DFT results

At the r2SCAN meta-GGA level, a neutral vacant silicon site (next to 2 Si, 4 Ti and 2 Zr) in Ti3ZrSi8 (Amm2, No. 38) (36-atom cell, μi = μi(pure element)) shows a defect formation enthalpy ΔHf of 0.9 eV.
At the BLYP level, the SnSiGe2 (10-10) surface (P6_3mc, No. 186) (H-terminated 3.6 Å slab) shows an E_vac − E_CBM of 3.3 eV.